the metathesis reaction TiH₂Cl₂ + BH₃ → TiH₃Cl + BH₂Cl in the gas phase was studied in PW6B95-D3(BJ)//ωB97X-D3(BJ) (remark: not checked against measurements), where its reaction enthalpy at 298 K equals 107.8 kJ/mol.
the metathesis reaction CrO₂Cl₂ + SiH(CH₃)₃ → CrH(O)₂Cl + SiCl(CH₃)₃ in the gas phase was studied in CCSD(T)//ωB97X-D3(BJ) (remark: not checked against measurements; a species has a lower, rearranged form), where its reaction enthalpy at 298 K equals -29.7 kJ/mol.
Within PW6B95-D3(BJ)//ωB97X-D3(BJ), Ti(CH₃)Cl₃ + (CH₃)₃CNH₂ → Ti((CH₃)₃CNH)Cl₃ + CH₄ (protonolysis, gas phase) (remark: the same calculation in ωB97M-V missed its lab check on transition metals' reaction enthalpies) is found to have a reaction enthalpy at 298 K of -124.4 kJ/mol.
the metathesis reaction ZrF₄ + SiH₂Cl₂ → ZrHF₃ + SiHCl₂F in the gas phase was studied in PBE0-D3(BJ)//ωB97X-D3(BJ) (remark: not checked against measurements), where its reaction enthalpy at 298 K equals 79.7 kJ/mol.
Within ωB97M-V//ωB97X-D3(BJ), the gas-phase reaction SiF(OCH₃)₃ + CH₃OH → Si(OCH₃)₄ + HF is found to have a reaction enthalpy at 298 K of 36.0 kJ/mol, a Gibbs energy of reaction at 100 °C and 1 bar of 46.1 kJ/mol, a Gibbs energy of reaction at 200 °C and 1 bar of 49.1 kJ/mol, a Gibbs energy of reaction at 300 °C and 1 bar of 52.0 kJ/mol and a Gibbs energy of reaction at 400 °C and 1 bar of 55.0 kJ/mol.
RuF₅ + HN(CH₃)₂ → Ru(N(CH₃)₂)F₄ + HF (protonolysis, gas phase) was studied in PW6B95-D3(BJ)//ωB97X-D3(BJ) (remark: the same calculation in ωB97M-V missed its lab check on transition metals' reaction enthalpies), where its reaction enthalpy at 298 K equals -157.1 kJ/mol.
Within r²SCAN-D4//ωB97X-D3(BJ), the formation of MoH(OH)I₄ from MoI₄ and H₂O by gas-phase oxidative addition (remark: the same calculation in ωB97M-V missed its lab check on transition metals' reaction enthalpies) is found to have a reaction enthalpy at 298 K of 77.8 kJ/mol.
Within CCSD(T)//ωB97X-D3(BJ), the gas-phase silylation MoI4 + Si2H6 → Mo(SiH3)I3 + SiH3I (remark: not checked against measurements) is found to have a reaction enthalpy at 298 K of 23.1 kJ/mol.
Within PW6B95-D3(BJ)//ωB97X-D3(BJ), the gas-phase protolysis Cu(hfac)(cod) + HCl → Cu(cod)Cl + Hhfac (Hhfac: hexafluoroacetylacetone (enol), cod: 1,5-cyclooctadiene, hfac: hexafluoroacetylacetonate) (remark: the same calculation in ωB97M-V missed its lab check on transition metals' reaction enthalpies) is found to have a reaction enthalpy at 298 K of 20.0 kJ/mol.
Within PBE0-D3(BJ)//ωB97X-D3(BJ), the gas-phase ligand exchange TiHI3 + SiH4 → TiH2I2 + SiH3I (remark: not checked against measurements) is found to have a reaction enthalpy at 298 K of 116.0 kJ/mol.
the metathesis reaction GaF₃ + SiH(CH₃)₃ → GaHF₂ + SiF(CH₃)₃ in the gas phase was studied in PW6B95-D3(BJ)//ωB97X-D3(BJ) (remark: not checked against measurements), where its reaction enthalpy at 298 K equals -102.1 kJ/mol.
Within r²SCAN-D4//ωB97X-D3(BJ), the formation of RhHClF(PF₃) from RhCl(PF₃) and HF by gas-phase oxidative addition (remark: the same calculation in ωB97M-V missed its lab check on transition metals' reaction enthalpies) is found to have a reaction enthalpy at 298 K of -83.3 kJ/mol.
Within PBE0-D3(BJ)//ωB97X-D3(BJ), the gas-phase silylation Co(tmeda)Cl2 + SiHCl3 → Co(SiCl3)(tmeda)Cl + HCl (tmeda: tetramethylethylenediamine) (remark: not checked against measurements) is found to have a reaction enthalpy at 298 K of 90.0 kJ/mol.
the gas-phase ligand exchange Ni(CH2CHCH2)Cp + SiH(CH3)3 → NiHCp + Si(CH2CHCH2)(CH3)3 was studied in ωB97M-V//ωB97X-D3(BJ) (remark: not checked against measurements), where its reaction enthalpy at 298 K equals 83.3 kJ/mol, its Gibbs energy of reaction at 100 °C and 1 bar equals 64.6 kJ/mol, its Gibbs energy of reaction at 200 °C and 1 bar equals 59.9 kJ/mol, its Gibbs energy of reaction at 300 °C and 1 bar equals 55.3 kJ/mol and its Gibbs energy of reaction at 400 °C and 1 bar equals 50.7 kJ/mol.
Within RPBE//PBE0-D3(BJ), the gas-phase reaction CF2C(OH)CHC(CF3)OH → CF2C(O)CHC(CF3)OH + H (remark: not checked against measurements) is found to have a reaction enthalpy at 298 K of 254.7 kJ/mol.
Within ωB97M-V//ωB97X-D3(BJ), the gas-phase reaction Rh(CH₂CHCH₂)(CO)₂ + HBr → RhBr(CO)₂ + CH₃CHCH₂ (remark: this method missed its lab check on transition metals' reaction enthalpies) is found to have a reaction enthalpy at 298 K of 10.9 kJ/mol, a Gibbs energy of reaction at 100 °C and 1 bar of -5.6 kJ/mol, a Gibbs energy of reaction at 200 °C and 1 bar of -9.8 kJ/mol, a Gibbs energy of reaction at 300 °C and 1 bar of -13.8 kJ/mol and a Gibbs energy of reaction at 400 °C and 1 bar of -17.7 kJ/mol.